tetragonal PdGa5 (space group I4/mcm) by PBEsol → total magnetic moment per atom 0.00 Bohr magnetons per atom
tetragonal Ca3In10Sb2Te (space group P4/mmm) by r²SCAN → total magnetic moment per atom 0.00 Bohr magnetons per atom
tetragonal BaMoN2 (space group P4/nmm) by r²SCAN → total magnetic moment per atom 0.33 Bohr magnetons per atom
rhombohedral lanthanum manganese oxide (space group R-3c) by r²SCAN → total magnetic moment per atom 0.80 Bohr magnetons per atom
rhombohedral K2Zr(BO3)2 (space group R-3m) by r²SCAN → total magnetic moment per atom 0.00 Bohr magnetons per atom
Ba2AuGa (space group R3m) by r²SCAN → total magnetic moment per atom 0.00 Bohr magnetons per atom
trigonal Th4Si3Te2 (space group P-3m1) by PBEsol → total magnetic moment per atom 0.00 Bohr magnetons per atom
tetragonal stannic selenide (space group P42/nmc) by r2SCAN+rVV10 → total magnetic moment per atom 0.00 Bohr magnetons per atom